When Ba2ZnBiP (space group P21/m) is calculated with r2SCAN + spin-orbit coupling, the hole-band spin splitting is 0.00 meV, the coefficient α of the SOC-induced valence-band spin splitting is 0.00 eV Å, the spin-orbit-induced spin splitting in the conduction band is 0.00 meV and the conduction-band spin-splitting coefficient α is 0.00 eV Å.
We ran r²SCAN on Ce2OsN3 (space group Immm) and found that its heat of formation is -1.27 eV/atom.
When Hf3Ni2Si3 (space group Cmcm) is calculated with r²SCAN, the heat of formation is -0.90 eV/atom.
When RbHB2P2O9 (space group P21/c) is calculated with r²SCAN, the compression modulus is 37 GPa.
We ran r2SCAN+U on Ca2TiWO6 (space group P-1) and found that its C24 is 4.6 GPa, its C25 is 2.3 GPa, its C26 is 1.8 GPa, its C34 is 38.5 GPa, its C35 is -16.3 GPa and its C36 is -24.6 GPa.
We ran r²SCAN on Nb6SbTe (space group Pm-3) and found that its ε2^inter(0.5 eV) is 46, its ε2^inter(0.75 eV) is 47, its ε2^inter(1 eV) is 40, its ε2^inter(1.25 eV) is 39, its ε2^inter(1.5 eV) is 40 and its ε2^inter(2 eV) is 36.
When SrCaSi (space group P4/nmm) is calculated with r²SCAN, the minimum Ca–Si interatomic distance is 3.14 Å and the minimum Sr–Si interatomic distance is 3.26 Å.
When Mo2(PO4)3 (space group P-1) is calculated with r2SCAN+U, the compression modulus is 58 GPa.
We ran r2SCAN+rVV10 on K2SBr6 (space group Fm-3m) and found that its VB1–VB2 splitting is 0.00 eV.
When CeYSe3 (space group Cmcm) is calculated with r2SCAN+rVV10, the mean Bader charge on cerium atoms is 1.83 e, the mean Bader charge on yttrium atoms is 1.95 e and the mean Bader charge on selenium atoms is -1.26 e.
We ran r²SCAN on TiV2W5 (space group I4/mmm) and found that its DOS(EF) (with SOC) is 0.90 per eV per atom and its E_coh (SOC) is 6.51 eV/atom.
When Ti2WO6 (space group C2/m) is calculated with r2SCAN+U, the average spin moment per W atom including induced moments is 2 μ_B.